[HSE06+D3(BJ)] V4S6TeSe (#1): largest local spin magnetic moment μ_spin = 1.293 μB
[HSE06+D3(BJ)] Ca2NiO3Br (P4/nmm): largest local spin magnetic moment μ_spin = 0.812 μB
[HSEsol] SrFe2ZrO6 (P4/mmm): largest local spin magnetic moment μ_spin = 2.120 μB
[hybrid DFT (HSE06)] PbReF6 (#166): largest local spin magnetic moment μ_spin = 1.792 μB
[hybrid DFT (HSE06)] CsCrSb2S7 (#5), magnetic ordering: UUD: largest local spin magnetic moment μ_spin = 2.931 μB, E − E(FM start) = -0.220 meV per Cr atom
[DFT (r2SCAN)] Mg7MnO8 (#123): largest local spin magnetic moment μ_spin = 4.500 μB, median photon energy of the optical transitions = 11.92 eV
[MS0] Sc5MnPd4 (#123), ferromagnetically ordered (remark: doubtful): largest local spin magnetic moment μ_spin = 2.818 μB
[HSEsol] Cr3Te2Se2 (#12), AFM stacking of FM (010) layers: largest local spin magnetic moment μ_spin = 3.561 μB